Computed values

We ran DFT (r2SCAN) on intermetallic Ta4NiGa [#125] and found that its D_calc is 14.60 g/cm^3, its energy relative to competing phases is 14 meV atom⁻¹, its cohesive energy (E_coh) is 6.82 eV/atom and its density of states at the Fermi level is 0.67 per eV per atom.